Computed values

cubic indium oxide, Sc-on-In substitution (ScIn), +2 charge state, on the C2 indium site / PBEsol / on-site spring constant k_min of scandium in the most compliant direction 13.5 eV/Å² / on-site IFC of Sc (intermediate axis) 17.9 eV/Å² / maximum principal value of the onsite force-constant tensor Φ_ii of the scandium atom 22.5 eV/Å²
the reactant complex of the gas-phase protolysis NbI5 + (CH3)2NNH2 → Nb(CH3N(CH3)NH)I4 + HI, singlet / PBE0-D3(BJ)//ωB97X-D3(BJ) (remark: not checked against measurements) / relative enthalpy at 298 K (vs. separated reactants) -87.5 kJ mol⁻¹
decomposition of adsorbed HCOOH to adsorbed HCO and adsorbed OH on Ru(0001) with 9.8 preadsorbed O atoms per nm², 1.02 nm² surface supercell / RPBE//rev-vdW-DF2 (remark: the barrier may be too high, as the path starts above the reactants' lowest state; the layer rearranges into a higher form than its reference, and a lower one may exist; any barrier to entering the layer is left out) / E_a,app (from the gas-phase reactant) 1.09 eV
a-ZrO2 between two TiN(001) contacts (5.2 extra O/nm²), Zr atom (bonded to 5 O at 2.06 to 2.33 Å and 2 N at 2.09 to 2.73 Å; bonded to the added N; 2.7 Å into the amorphous ZrO2 from the electrode's outer plane) at N on O's site (2.0 Å into the amorphous ZrO2 from the electrode's outer plane) in a stack / LAK ΔSCF on r2SCAN geometries (remark: atoms' shifts narrowly missed their lab check; one small model of the interface; the shift's zero is unsure by a few tenths of an eV) / ΔE_B(Zr 3d) relative to the mean E_B 3 to 5.5 Å from the metal in amorphous ZrO2 without the defect -0.26 eV
bare Cu2O(111), surface Cu atom (bonded to O, and to I of the adsorbate; 0.6 Å below the adsorbate-free surface's top heavy atom; one of 2 alike) beside reacted SiH2I2 (split into H2ISi (on Cu and O) and I (on Cu)), coverage 0.81 per nm² / r2SCAN ΔSCF on r2SCAN+rVV10 geometries (remark: its lab check passed, but had no case like this; another termination may be more stable; the surface is metastable, as it has a lower form; includes a rearrangement of the slab; other products may be lower; less sure for a transition metal in a compound) / binding energy offset of the copper 2p3/2 photoemission peak from the substrate's own peak 0.42 eV / initial-state contribution to the Cu 2p3/2 core-level shift relative to the substrate peak -0.22 eV / ΔBE_final(Cu 2p3/2) vs. substrate peak 0.64 eV
zinc-blende SiGe (#216), Fe-on-Si substitution (FeSi), an ordered alloy, charge 0, spin 2, about C3v symmetry, nucleus: Si with 4 Ge at 2.40 to 2.42 Å, 3.92 Å from the atom with the most spin, mean of 3 alike / r2SCAN on HSE06 geometries (remark: a mean over unlike nuclei or directions; the isotropic part lacks core polarization) / A_iso(²⁹Si) -5.09 MHz / axial component b of the ²⁹Si hyperfine tensor (A∥ = a + 2b) -0.76 MHz
gas-phase reaction Sn(NH2)Cl3 + NH3 → Sn(NH2)2Cl2 + HCl / PW6B95-D3(BJ)//ωB97X-D3(BJ) / molar reaction enthalpy Δ_rH at T = 298 K 71.6 kJ mol⁻¹
Y2O3 with an amorphous structure, reaction Y-O + NH3 → Y-NH2 + H-O of one molecule with one Y-O bond, minimum from a search over such bonds / r2SCAN on r2SCAN+rVV10 geometries (remark: the same calculation in r2SCAN+rVV10 missed its lab check on reaction energies; a learned potential made the glass; the search is unsure in glasses with a metal; includes a lasting rearrangement of the glass) / net reaction energy E_rxn (reference: molecule in vacuum and empty glass matrix, negative values favorable) -0.32 eV
bare β-Ga2O3(010), surface Ga atom (bonded to 3 O, and to N of the adsorbate; level with the adsorbate-free surface's top heavy atom) beside reacted SiH3(NiPr2) (split into C6H16NSi (on Ga and O) and H (on Ga)), coverage 0.73 per nm² / r2SCAN ΔSCF on r2SCAN+rVV10 geometries (remark: its lab check passed, but had no case like this; the surface is metastable, as it has a lower form; other products may be lower) / binding energy offset of the gallium 2p3/2 photoemission peak from the substrate's own peak 0.57 eV / initial-state contribution to the Ga 2p3/2 core-level shift relative to the substrate peak 0.80 eV / ΔBE_final(Ga 2p3/2) vs. substrate peak -0.23 eV
a free-standing (001) film of 6 cation layers cut from polar orthorhombic (Pca21) HfO2, polar axis c, 1×2 cell, with 2 × (OH⁻ added on the positive face and H⁺ added on the negative face), doped with 1 La for Hf and 1 F for O per 52 Å² cell, dopants in the outermost cation layer at the polarization's positive face / r2SCAN+rVV10 (remark: not checked against measurements) / average bond-vector change from doping in cation layer 1, counting from the positively polarized face 0.28 Å / average bond-vector change from doping in cation layer 2, counting from the positively polarized face 0.15 Å / average bond-vector change from doping in cation layer 3, counting from the positively polarized face 0.04 Å / average bond-vector change from doping in cation layer 4, counting from the positively polarized face 0.02 Å / average bond-vector change from doping in cation layer 5, counting from the positively polarized face 0.01 Å / average bond-vector change from doping in cation layer 6, counting from the positively polarized face 0.00 Å
alpha-quartz silica (#154), P-on-Si substitution complexed with interstitial O (P_Si–O_i), total magnetic moment 1 μB for q = 0 and 0 μB for q = -1, metastable configuration at q = -1 / HISS (remark: this method missed its lab check) / acceptor level (0/-1) above E_v 4.44 eV / acceptor level (0/-1) below E_c 4.54 eV
F replacing O in the TiN(001)/m-HfO2(010)/TiN(001) stack with 3.7 additional O per square nanometre, N = 9.4×10¹³ cm⁻², m-HfO2 site coordinated to 3 Hf, 4.7 Å from the electrode's outermost plane at interface 1 / HSE06 (remark: one site in one model) / defect-to-electrode electron transfer (Bader charge analysis) 0.61 / shortest bond distance from the F atom, to a neighboring Hf 2.060 Å / Q_Bader(F) -0.80 e
Al3Pd2 (#164), freestanding 1.03 nm thick membrane with (0001) surface orientation, made, atomic layers: 10, termination: Al on Pd (both faces), unrelaxed first interlayer spacing: 1.02 Å, temperature: 300 K, current direction: [11-20] / r2SCAN (remark: not checked against measurements) / G_ball/W (ΔE_F = -0.2 eV) 7.45 G₀/nm / G_ball/W (ΔE_F = -0.1 eV) 6.74 G₀/nm / G_ball/W (ΔE_F = +0.1 eV) 6.81 G₀/nm / G_ball/W (ΔE_F = +0.2 eV) 6.84 G₀/nm
gallium zinc oxide (amorphous, 5 Ga per 1 Zn), Ga atom (bonded to 4 O at 1.77 to 1.88 Å), quenched sample no. 7, free of defects / r2SCAN (remark: such values missed their lab check; a learned potential made the glass) / ⁷¹Ga quadrupolar coupling constant C_Q -21.0 MHz / EFG asymmetry parameter η 0.76
clean (-111)-oriented monoclinic HfO2 surface, C atom (in C3H9OSi; bonded to 3 H and Si; C-Si 1.86 Å; one of 2 alike) of reacted SiMe3(OH) (split into C3H9OSi (on Hf) and H (on O)), adsorbate coverage of 0.76 per nm² / r2SCAN on r2SCAN+rVV10 geometries (remark: other products may be lower) / C Bader charge (ground state) -0.70 e / net Bader charge of the core-ionized carbon atom, core-hole charge included -1.39 e / change in adsorbate Bader electron population from the ground state to the core-hole state (overestimates electron transfer) 0.11 / highest minus lowest initial-state C 1s core-level shift (CLS) among like atoms 0.13 eV
single Mg adatom on uncoated TiN(100) / rev-vdW-DF2 (remark: the same calculation in r2SCAN+rVV10 missed its lab check on barriers; the search for paths was incomplete; the program warned about an electronic state) / lowest hopping diffusion barrier 0.199 eV
amorphous InGaZnO4, O atom (neighbours Ga at 1.86 Å (which has 4 O), Ga at 1.88 Å (4 O), Zn at 2.00 Å (3 O); 3.09 Å from the defect) at an O vacancy holding one H (charge 0; as H on metal; the missing O was bonded to 1 Ga and 2 Zn; nearest metals Zn at 1.8 Å, Ga at 1.9 Å, Zn at 2.0 Å, Zn at 2.7 Å and Zn at 3.3 Å) / HSE06 on r2SCAN geometries (remark: a learned potential made the glass; it may ionize in a larger cell; this form is never the stable one in HSE06) / s-projected atomic spin population (PAW sphere) 0.004 electrons / p-electron spin moment of the atom within its PAW sphere 0.037 electrons
Si(OSiH3)2(OH)-OH + NH4⁺/F⁻ (aqueous Si–O cleavage, SiO2 cluster model), 3 more waters included explicitly, 1 mol dm⁻³ etchant with its components already associated, proceeds associatively / r2SCAN-D4/SMD//B3LYP-D4 (remark: this method missed its lab check; the change with temperature is unreliable) / log10 of the Eyring rate constant per bond (s⁻¹) at 80 °C and 1 M preassociated etchant 3.1
carbon interstitial (C_i) in the vicinity of the SiO2–4H-SiC(11-20) interface, 6.3 Å into 4H-SiC from interface 2, bonded to 1 C + 2 Si at charge +2 and to 1 C + 3 Si at charge -2 / HSE06 (remark: one site in one model; this method missed its lab check) / isotropic hyperfine constant a_iso for C-13 on the atom carrying the most spin, charge state 0 18.2 MHz
pristine W(110), surface W atom (bonded to 10 W, and to C of the adsorbate; level with the adsorbate-free surface's top heavy atom) beside the adsorbed product of the step Et* → CH2=CH2* + H* (earlier: Et is adsorbed alone), adsorbate coverage of 0.88 per nm² / r2SCAN ΔSCF on r2SCAN+rVV10 geometries (remark: its lab check passed, but had no case like this; the product may have lower forms) / W 4f7/2 binding energy (referenced to the Fermi level, calibrated to one measured line) 31.27 eV / binding energy offset of the tungsten 4f7/2 photoemission peak from the substrate's own peak -0.12 eV / initial-state contribution to the W 4f7/2 core-level shift relative to the substrate peak 0.04 eV / ΔBE_final(W 4f7/2) vs. substrate peak -0.16 eV
GaN(10-10), with one F on each top Ga and one H on each top N, C atom (in C8H25HfN4; bonded to 3 H and N; one of 8 alike) of reacted Hf(NMe2)4 (turned into C8H25HfN4 (with H from the slab, on F)), adsorbate coverage of 1.01 per nm² / PBEsol ΔSCF on r2SCAN+rVV10 geometries (remark: not checked against measurements; other products may be lower) / core-level C 1s binding-energy shift relative to C bonded to 3 H and N in gaseous Hf(NMe2)4, a mean over 8 such atoms 0.38 eV
exit-channel complex of the gas-phase Nb(CH3)3Cl2 + H → Nb(CH3)3Cl + HCl abstraction, spin multiplicity 2 / ωB97X-D3(BJ) / molar entropy at 298 K and 1 bar referenced to the isolated reactants -51.0 J/(mol K)
originally bare rutile-type SnO2(110) slab with 3.1 O nm⁻² removed and 2 Br added in place of each, reaction O(surface) + 2 HBr(g) → 2 Br(surface) + H2O(g), surface unit cell of 1.29 nm² / rev-vdW-DF2//r2SCAN+rVV10 (remark: not checked against measurements; sensitive to the slab's thickness) / mean reaction energy between zero coverage and this coverage -1.92 eV / mean ΔE_rxn from 2.3 nm⁻² up to this coverage -1.20 eV
the reaction O3* → O2* + O* on Ir(100) / harmonic transition-state theory on rev-vdW-DF2 (remark: this method missed its lab check on barriers; it probably has a faster way to split; no saddle, as the path falls straight to the products; a reactant or product has no intact minimum) / log10 of the reverse rate constant in s⁻¹ at 300 °C, per site at unit coverages -7.9
indium zinc oxide (amorphous, 1 In per 2 Zn), O atom (bonded to 2 In and 2 Zn; 3.60 Å from the defect) at interstitial H (charge +1; as a hydroxyl; nearest metals Zn at 2.4 Å, Zn at 2.4 Å, Zn at 2.5 Å, Zn at 2.6 Å and In at 2.8 Å) / HSE06 on r2SCAN geometries (remark: such values missed their lab check; a learned potential made the glass) / oxygen-17 quadrupolar coupling C_Q -1.81 MHz
decomposition of Si2H6* into SiH3SiH2* and H* over Si-terminated C54 TiSi2(111) with CH3 preadsorbed at 10.3 × 10¹⁴ cm⁻², 1.36 nm² surface supercell / harmonic transition-state theory on RPBE//rev-vdW-DF2 (remark: the layer has a lower arrangement that the search missed; the surface itself rearranges; counts from the reactant's rearranged layer; may include a further rebuilding of the surface; the barrier may be too low, as DFT didn't follow the whole path) / log10 of the unblocked reaction probability per gas-surface encounter at 300 °C (no blocking by the layer) -26.7
reaction 5 MoCl5(g) + 3/2 Si2Cl6(g) + 17 H2(g) → Mo5Si3(s) + 34 HCl(g) / rev-vdW-DF2 (remark: this method missed its lab check, putting depositions too far uphill) / electronic contribution to the reaction energy 6.81 eV / reaction free energy ΔG(T = 200 °C, p_i = 1 bar for each gas) -0.39 eV / reaction free energy ΔG(T = 300 °C, p_i = 1 bar for each gas) -1.89 eV / reaction free energy ΔG(T = 400 °C, p_i = 1 bar for each gas) -3.36 eV
added boron atom in amorphous WSi2, in one cell, at the highest saddle of the easiest endless path, with nearby atoms Si 1.96, Si 2.03, W 2.16, W 2.28, W 2.50 Å away, without zero-point energy / PBEsol on rescaled r2SCAN geometries (remark: not checked against measurements; for H in metallic glasses such barriers are mostly above the measured ones; a learned potential made the glass) / permeation activation energy of boron per atom, relative to α-rhombohedral B 1.67 eV
tetragonal strontium titanate (#140), Os-on-Ti substitution (OsTi), charge +3, spin 1/2, about C1 symmetry, nucleus: O with 1 Os at 1.82 Å, 1 Ti at 2.22 Å and 2 Sr at 2.77 to 2.82 Å, 1.82 Å from the atom with the most spin / PBEsol on HSE06 geometries (remark: some of the distortion may be the host's own) / ¹⁷O A_iso 0.73 MHz / anisotropic ¹⁷O hyperfine coupling constant b (A∥ = a + 2b) -1.47 MHz / ¹⁷O C_Q -0.98 MHz / spin-up minus spin-down electron count in the atom's Voronoi cell -0.015 electrons
single O vacancy near where Al2O3 meets the In-terminated (001) face of InP, 0.1 Å into the amorphous Al2O3 from interface 1, the upper cation-terminated (001) face of InP against Al2O3, total charge 0, reaction: the O vacancy + H2 → 2 H on its cations / r2SCAN+rVV10 + transition-state theory with a kT/h prefactor (remark: one path at one site in one model; not checked against measurements) / log10 of the ZPE-corrected forward rate constant in s⁻¹ at 125 °C 2.6 / log10 of the ZPE-corrected forward rate constant in s⁻¹ at 400 °C 7.1
Zn4SeS3 (#215), F-on-S substitution (FS), chemically ordered alloy / DD-RSH-CAM / shortest F–Zn separation, defect charge +1 1.97 Å / off-centre displacement of the F atom at charge +1 0.57 Å / shortest F–Zn separation, defect charge -1 1.92 Å / off-centre displacement of the F atom at charge -1 1.20 Å
niobium disilicide (NbSi2) (#180), Sb interstitial migration / optB86b-vdW on r2SCAN geometries (remark: not checked against measurements) / E_m along [001] 2.32 eV / migration barrier in all three dimensions 2.70 eV / transition-state solution energy of Sb, highest saddle, vs. elemental bulk Sb 6.72 eV